{"compound": "In-Ga-Zn oxide (amorphous, 2:3:1 metal atomic ratio)", "system": "O atom (bonded to 1 In, 2 Ga and 1 Zn; 3.95 Å from the defect) at interstitial H (charge -1; as a hydroxyl; nearest metals In at 2.6 Å, Ga at 2.8 Å, In at 2.9 Å, Ga at 3.0 Å and In at 3.1 Å)", "method": "HSE06 on r²SCAN geometries", "remark": "such values missed their lab check; a learned potential made the glass; metals trap two of the electrons, and in HSE06 such forms are almost never as stable as charge +1; includes a lasting rearrangement of the glass", "quadrupole coupling C_Q of ¹⁷O [MHz]": -1.91}
{"compound": "a-In-Ga-O (cation ratio In:Ga = 1:5)", "system": "O atom (bonded to 3 Ga; 1.68 Å from the defect) at interstitial H (charge +1; as a hydroxyl; nearest metals Ga at 2.5 Å, Ga at 2.6 Å, In at 2.8 Å, Ga at 2.8 Å and Ga at 2.8 Å)", "method": "r²SCAN", "remark": "such values missed their lab check; a learned potential made the glass; includes a lasting rearrangement of the glass", "quadrupole coupling C_Q of ¹⁷O [MHz]": 3.25, "field-gradient asymmetry η": 0.70}
{"compound": "In-Ga-Zn oxide (amorphous, 4:1:1 metal atomic ratio)", "system": "O atom (bonded to 4 In; to 3 In without the defect; 2.77 Å from the defect) at an O vacancy holding one H (charge -1; as H on metal; the missing O was bonded to 4 In; nearest metals In at 1.9 Å, In at 1.9 Å, In at 2.2 Å, In at 2.7 Å and In at 3.9 Å)", "method": "HSE06 on r²SCAN geometries", "remark": "such values missed their lab check; a learned potential made the glass; it may ionize in a larger cell; metals trap two of the electrons, and in HSE06 such forms are almost never as stable as charge +1", "quadrupole coupling C_Q of ¹⁷O [MHz]": 3.10}
{"compound": "a-Ga-Zn-O (cation ratio Ga:Zn = 1:1)", "system": "O atom (bonded to 1 Ga and 3 Zn; 3.34 Å from the defect) at interstitial H (charge -1; as a hydroxyl; nearest metals Ga at 2.5 Å, Zn at 2.6 Å, Zn at 2.8 Å, Zn at 2.8 Å and Ga at 3.1 Å)", "method": "HSE06 on r²SCAN geometries", "remark": "such values missed their lab check; a learned potential made the glass; metals trap two of the electrons; includes a lasting rearrangement of the glass; the sign means little, as η is near 1", "quadrupole coupling C_Q of ¹⁷O [MHz]": 1.74}
{"compound": "a-In-Ga-O (cation ratio In:Ga = 2:1)", "system": "O atom (bonded to 3 In and 1 Ga; 3.82 Å from the defect) at an O vacancy holding two H (charge +2; as one H on metal and a hydroxyl; the missing O was bonded to 1 In and 2 Ga; nearest metals Ga at 2.0 Å, Ga at 2.1 Å, In at 2.4 Å, In at 3.0 Å and Ga at 3.7 Å)", "method": "r²SCAN", "remark": "such values missed their lab check; a learned potential made the glass", "quadrupole coupling C_Q of ¹⁷O [MHz]": -3.66, "field-gradient asymmetry η": 0.62}
{"compound": "In-Ga-Zn oxide (amorphous, 1:3:2 metal atomic ratio)", "system": "O atom (bonded to 1 Ga and 2 Zn at 1.82 to 1.99 Å) (the higher in coupling of 2 such), no defects, quench #6", "method": "LAK on r²SCAN geometries", "remark": "such values missed their lab check; a learned potential made the glass", "quadrupole coupling C_Q of ¹⁷O [MHz]": 4.06}
{"compound": "amorphous Ga-Zn oxide (Ga:Zn = 2:1)", "system": "O atom (bonded to 3 Ga; 3.88 Å from the defect) at an O vacancy holding two H (charge +2; as one H on metal and a hydroxyl; the missing O was bonded to 2 Ga and 1 Zn; nearest metals Ga at 1.7 Å, Zn at 2.0 Å, Ga at 2.5 Å, Zn at 2.9 Å and Ga at 3.1 Å)", "method": "r²SCAN", "remark": "such values missed their lab check; a learned potential made the glass; includes a lasting rearrangement of the glass", "quadrupole coupling C_Q of ¹⁷O [MHz]": 4.33, "field-gradient asymmetry η": 0.51}
{"compound": "In-Ga-Zn oxide (amorphous, 2:1:3 metal atomic ratio)", "system": "O atom (bonded to 2 In and 2 Zn; 2.83 Å from the defect) at interstitial H (charge -1; as H on metal; nearest metals Zn at 1.7 Å, Zn at 1.7 Å, Zn at 2.5 Å, Zn at 2.7 Å and In at 3.0 Å)", "method": "HSE06 on r²SCAN geometries", "remark": "such values missed their lab check; a learned potential made the glass; usually not the lowest form at this charge; includes a lasting rearrangement of the glass; the sign means little, as η is near 1", "quadrupole coupling C_Q of ¹⁷O [MHz]": 2.54}
{"compound": "a-Ga-Zn-O (cation ratio Ga:Zn = 5:1)", "system": "O atom (bonded to 2 Ga and 1 Zn; 3.74 Å from the defect) at interstitial H (charge -1; as a hydroxyl; nearest metals Zn at 2.2 Å, Ga at 2.6 Å, Ga at 2.7 Å, Ga at 2.8 Å and Ga at 2.9 Å)", "method": "HSE06 on r²SCAN geometries", "remark": "such values missed their lab check; a learned potential made the glass; metals trap two of the electrons; includes a lasting rearrangement of the glass", "quadrupole coupling C_Q of ¹⁷O [MHz]": -4.33}
{"compound": "In-Ga-Zn oxide (amorphous, 1:4:1 metal atomic ratio)", "system": "O atom (bonded to 1 In and 2 Ga; 3.38 Å from the defect) at an O vacancy (charge 0; the missing O was bonded to 2 Ga and 1 Zn; nearest metals Ga at 1.5 Å, Ga at 1.6 Å, Zn at 2.7 Å, Ga at 3.0 Å and Ga at 3.5 Å)", "method": "r²SCAN", "remark": "such values missed their lab check; a learned potential made the glass", "quadrupole coupling C_Q of ¹⁷O [MHz]": 5.48, "field-gradient asymmetry η": 0.15}
{"compound": "a-In-Zn-O (cation ratio In:Zn = 1:2)", "system": "O atom (bonded to 2 In and 2 Zn; 2.81 Å from the defect) at an O vacancy holding one H (charge +1; as H on metal; the missing O was bonded to 2 In and 2 Zn; nearest metals Zn at 1.9 Å, In at 2.0 Å, Zn at 2.3 Å, In at 2.4 Å and Zn at 3.3 Å)", "method": "LAK on r²SCAN geometries", "remark": "such values missed their lab check; a learned potential made the glass; the sign means little, as η is near 1", "quadrupole coupling C_Q of ¹⁷O [MHz]": -2.05}
{"compound": "a-Ga-Zn-O (cation ratio Ga:Zn = 1:2)", "system": "O atom (bonded to 2 Ga and 1 Zn; 3.28 Å from the defect) at interstitial H (charge -1; as H on metal; nearest metals Zn at 1.6 Å, Zn at 2.0 Å, Zn at 2.7 Å, Zn at 2.9 Å and Zn at 3.0 Å)", "method": "HSE06 on r²SCAN geometries", "remark": "such values missed their lab check; a learned potential made the glass; usually not the lowest form at this charge; includes a lasting rearrangement of the glass", "quadrupole coupling C_Q of ¹⁷O [MHz]": 5.73}
{"compound": "In-Ga-Zn oxide (amorphous, 3:1:1 metal atomic ratio)", "system": "O atom (bonded to 1 In and 3 Zn; 3.25 Å from the defect) at an O vacancy holding one H (charge +1; as H on metal; the missing O was bonded to 2 In and 2 Zn; nearest metals Zn at 1.9 Å, Zn at 1.9 Å, In at 2.1 Å, In at 2.5 Å and Zn at 3.7 Å)", "method": "LAK on r²SCAN geometries", "remark": "such values missed their lab check; a learned potential made the glass", "quadrupole coupling C_Q of ¹⁷O [MHz]": -1.23}
{"compound": "amorphous In-Ga oxide (In:Ga = 1:2)", "system": "O atom (bonded to 3 Ga; 2.60 Å from the defect) at an O vacancy holding two H (charge +2; as one H on metal and a hydroxyl; the missing O was bonded to 2 In and 1 Ga; nearest metals Ga at 1.9 Å, In at 2.3 Å, In at 2.4 Å, In at 3.4 Å and Ga at 3.5 Å)", "method": "r²SCAN", "remark": "such values missed their lab check; a learned potential made the glass; includes a lasting rearrangement of the glass", "quadrupole coupling C_Q of ¹⁷O [MHz]": 4.74, "field-gradient asymmetry η": 0.31}
{"compound": "In-Ga-Zn oxide (amorphous, 2:1:1 metal atomic ratio)", "system": "O atom (bonded to 2 In, 1 Ga and 1 Zn; 2.75 Å from the defect) at an O vacancy holding one H (charge -1; as H on metal; the missing O was bonded to 1 In and 2 Ga; nearest metals Ga at 1.9 Å, Ga at 2.0 Å, In at 2.3 Å, In at 3.0 Å and Zn at 3.5 Å)", "method": "HSE06 on r²SCAN geometries", "remark": "such values missed their lab check; a learned potential made the glass; it may ionize in a larger cell; metals trap two of the electrons, and in HSE06 such forms are almost never as stable as charge +1", "quadrupole coupling C_Q of ¹⁷O [MHz]": -3.41}
{"compound": "amorphous InGaZnO4", "system": "O atom (bonded to 2 In and 2 Zn; 2.74 Å from the defect) at an O vacancy holding one H (charge -1; as H on metal; the missing O was bonded to 3 In and 1 Zn; nearest metals In at 1.7 Å, Zn at 1.7 Å, In at 2.1 Å, In at 2.5 Å and Ga at 3.6 Å)", "method": "HSE06 on r²SCAN geometries", "remark": "such values missed their lab check; a learned potential made the glass; it may ionize in a larger cell; metals trap two of the electrons, and in HSE06 such forms are almost never as stable as charge +1", "quadrupole coupling C_Q of ¹⁷O [MHz]": 3.55}